Fe₅Pt in #65, (331) slab; r2SCAN meta-GGA; work function Φ 4.27 eV
Hf₂TaMn₃ in #194, (21-30) slab; r2SCAN meta-GGA; work function Φ 3.88 eV
Fe₅Ni in #65, (110) slab; r2SCAN meta-GGA; work function Φ 3.81 eV
Sr₄FeO₆ in #167, (11-20) slab; r2SCAN meta-GGA; work function Φ 2.45 eV
Sr₂CaGe₂N₂ in #11, (101) slab; r2SCAN meta-GGA; work function Φ 2.63 eV
Ba₂NbO₄ in #139, (001) slab; r2SCAN meta-GGA; work function Φ 2.28 eV
CaCu₅ in #191, (20-21) slab; r2SCAN meta-GGA; work function Φ 3.61 eV
La₄GeTe₃ in #65, (201) slab; DFT (PBEsol); work function Φ 3.05 eV
LiSc3Rh4 in R-3m, (01-15) surface; r2SCAN meta-GGA; work function Φ 3.74 eV
FePd₅ in #65, (151) slab; r2SCAN meta-GGA; work function Φ 4.80 eV
Ni₆Zn₅Al in #10, (12-2) slab, NM calculation; r2SCAN meta-GGA; work function Φ 4.61 eV
NaAg₃Ga₂ in #191, (20-21) slab; r2SCAN meta-GGA; work function Φ 3.96 eV
hexagonal tantalum diboride, (10-11) slab; DFT (PBEsol); work function Φ 4.55 eV; vs expt.: TaB2 (P6/mmm): work function 4.06 eV (extrapolated to 0 K from linear high-temperature dependence)
La₃Cu₂ in #148, (3-1-21) slab; r2SCAN meta-GGA; work function Φ 3.02 eV
Li3Mg4Ni in P4/mmm, (102) surface; r2SCAN meta-GGA; work function Φ 3.20 eV
Ta₄W in #87, (301) slab; r²SCAN+rVV10; work function Φ 4.11 eV